Calculated properties

formula & symmetry & method & result \\
\hline
intermetallic Mg2CoSn & P63/mmc & r2SCAN & magnitude of the Co spin magnetic moment with spin-orbit coupling 0.76 Bohr magnetons \\
scandium cobalt gallium carbide (Sc2CoGaC) & P4/mmm & r2SCAN & imaginary dielectric function ε_2 (interband only) at 0.5 eV 29; imaginary dielectric function ε_2 (interband only) at 0.75 eV 20; imaginary dielectric function ε_2 (interband only) at 1 eV 28; imaginary dielectric function ε_2 (interband only) at 1.25 eV 25; imaginary dielectric function ε_2 (interband only) at 1.5 eV 23; imaginary dielectric function ε_2 (interband only) at 2 eV 19 \\
zirconium molybdenum nitride (ZrMoN) & P4/nmm & r2SCAN & volume-normalised absorption cross-section of a small spherical particle in water over 400–700 nm 11 μm²/μm³; volume-normalised absorption cross-section of a small spherical particle in water over 700–1350 nm 6.8 μm²/μm³ \\
neodymium rhodium germanide (NdRhGe) & Pnma & r2SCAN & occupation n_4p per Ge atom 2.8; normalized first moment of the occupied Ge 4p projected density of states about E_F -3.04 eV \\
NASICON-type CdZr4(PO4)6 & - & r2SCAN & bulk modulus B 108 GPa \\
intermetallic TaRhPt2 & I4/mmm & r2SCAN & Ta-5d N(E_F) per eV per Ta atom 0.29; Rh-4d N(E_F) per eV per Rh atom 0.82; Pt-5d N(E_F) per eV per Pt atom 0.41 \\
rubidium magnesium tin chloride (Rb3Mg2SnCl9) & P-3m1 & HSE06 & calculated energy band gap 4.0 eV \\
AgPuF6 & P-31c & r2SCAN & μ_Ag -0.10 Bohr magnetons; μ_Pu 2.78 Bohr magnetons \\
zinc iron tin oxide (ZnFeSnO4) & P4122 & r²SCAN+U & total magnetic moment per atom 0.0 μB/atom \\
sodium iron oxide (Na3FeO3) & P21/c & r²SCAN+U & effective hole mass m_h along the reciprocal axis a* 13 mₑ; hole eff. mass (c direction) 19 mₑ; hole mass along the b-axis 29 mₑ \\
Na2LiUCl6 & R3 & r²SCAN+U shifted to the HSE06 gap & real part of the refractive index at 589 nm with the electric field perpendicular to c 1.74; refractive index n in the crystallographic c direction at λ = 589 nm 1.73 \\
AcInO2Se & P21/m & r2SCAN & closest In–O contact distance 2.09 Å; closest Ac–O contact distance 2.46 Å; closest In–Se contact distance 2.52 Å \\
lithium iron rhodium oxide (Li3Fe2RhO6) & C2/m & r²SCAN+U & occupation n_3d per Fe atom 5.7; normalized first moment of the occupied Fe 3d projected density of states about the VBM -6.28 eV; occupation n_4d per Rh atom 7.3; normalized first moment of the occupied Rh 4d projected density of states about the VBM -2.30 eV; occupation n_2p per O atom 5.2; normalized first moment of the occupied O 2p projected density of states about the VBM -3.63 eV \\
calcium lanthanum scandium selenide (Ca2LaScSe4) & P2/m & r²SCAN+rVV10 & average interband ε₂ between 800 and 2500 nm 3.6 \\
intermetallic CrCuAl & P4/nmm & r2SCAN & shear modulus G 84.3 GPa; tensile modulus 201 GPa; Poisson's ratio 0.19; mass density 6.18 g/cc; bulk modulus −V(∂P/∂V) 109 GPa; universal elastic anisotropy index 0.84 \\
Ca2Rh4ZnSn3 & P-4m2 & r2SCAN & density of states at the Fermi level 0.43 per eV per atom \\